Computed values

clean (10-10) facet of wurtzite-structure ZnO, reaction Zn* + SnCl4(g) → [1 Sn in Zn's place, with 2 Cl adsorbed]* + ZnCl2(g) at a top Zn atom (originally bonded to 3 O), in-plane supercell area: 1.34 nm2; ωB97M-V//r2SCAN+rVV10 (remark: not checked against measurements); energy of reaction for the conversion: -1.75 eV
bare (100) facet of MgO, reaction Mg* + BBr3(g) → [1 B in Mg's place, with 1 Br adsorbed]* + MgBr2(g) at a top Mg atom (originally bonded to 5 O), in-plane supercell area: 1.41 nm2; RPBE//r2SCAN+rVV10 (remark: not checked against measurements); energy of reaction for the conversion: 0.18 eV
bare α-Al2O3(0001), reaction Al* + ZrCl4(g) → [1 Zr in Al's place, with 1 Cl adsorbed]* + AlCl3(g) at a top Al atom (originally bonded to 3 O), 1.37 nm² cell; HSE06-D3(BJ)//r2SCAN+rVV10 (remark: not checked against measurements); energy of reaction for the conversion: -0.54 eV
bare (100) facet of CoO, reaction Co* + TiCl4(g) → [1 Ti in Co's place, with 2 Cl adsorbed]* + CoCl2(g) at a top Co atom (originally bonded to 5 O), in-plane supercell area: 1.42 nm2; RPBE//r2SCAN+rVV10 (remark: not checked against measurements; a structure isn't fully relaxed); energy of reaction for the conversion: -0.73 eV
pristine bixbyite In2O3(111) surface, reaction In* + TiF4(g) → [1 Ti in In's place, with 1 F adsorbed]* + InF3(g) at a top In atom (originally bonded to 5 O), in-plane supercell area: 1.78 nm2; rev-vdW-DF2//r2SCAN+rVV10 (remark: not checked against measurements); energy of reaction for the conversion: 1.46 eV
bare amorphous HfO2, reaction Hf* + MoF6(g) → [1 Mo in Hf's place, with 2 F adsorbed]* + HfF4(g) at a top Hf atom (originally bonded to 5 O), 1.19 nm² cell; ωB97M-V//r2SCAN+rVV10 (remark: not checked against measurements; one patch of a glass that a learned potential made); energy of reaction for the conversion: -3.76 eV
clean β-Ga2O3(010) surface, reaction Ga* + BCl3(g) → [1 B in Ga's place]* + GaCl3(g) at a top Ga atom (originally bonded to 3 O), in-plane supercell area: 1.37 nm2; r2SCAN+rVV10 (remark: not checked against measurements; the surface is metastable, as it has a lower form); energy of reaction for the conversion: -2.28 eV
bare Cu2O(111), reaction Cu* + BF3(g) → [1 B in Cu's place, with 2 F adsorbed]* + CuF(g) at a top Cu atom (originally bonded to 1 O), 1.24 nm² cell; HSE06-D3(BJ)//r2SCAN+rVV10 (remark: not checked against measurements; a state may be metastable; another spin state is close in energy; its electronic state is in doubt; the new atom lies far from the old one's site); energy of reaction for the conversion: 3.00 eV
unmodified (-111) face of monoclinic-phase ZrO2, reaction Zr* + NbF5(g) → [1 Nb in Zr's place, with 1 F adsorbed]* + ZrF4(g) at a top Zr atom (originally bonded to 6 O), in-plane supercell area: 1.33 nm2; ωB97M-V//r2SCAN+rVV10 (remark: not checked against measurements); energy of reaction for the conversion: -0.77 eV
bare (100) facet of NiO, reaction Ni* + Ga(CH3)3(g) → [1 Ga in Ni's place, with 1 CH3 adsorbed]* + Ni(CH3)2(g) at a top Ni atom (originally bonded to 5 O), in-plane supercell area: 1.38 nm2; rev-vdW-DF2//r2SCAN+rVV10 (remark: not checked against measurements; another spin state is close in energy); energy of reaction for the conversion: 0.30 eV
bare bixbyite Y2O3(111), reaction Y* + TaCl5(g) → [1 Ta in Y's place, with 2 Cl adsorbed]* + YCl3(g) at a top Y atom (originally bonded to 5 O), 1.94 nm² cell; rev-vdW-DF2//r2SCAN+rVV10 (remark: not checked against measurements); energy of reaction for the conversion: -4.41 eV
bare rutile-phase SnO2(110) slab, reaction Sn* + WF6(g) → [1 W in Sn's place, with 2 F adsorbed]* + SnF4(g) at a top Sn atom (originally bonded to 5 O), in-plane supercell area: 1.29 nm2; HSE06-D3(BJ)//r2SCAN+rVV10 (remark: not checked against measurements; sensitive to the slab's thickness); energy of reaction for the conversion: 1.00 eV